- hexagonal cadmium germanium nitride [P6̄m2]: LDA volume 15.2 Å³ per atom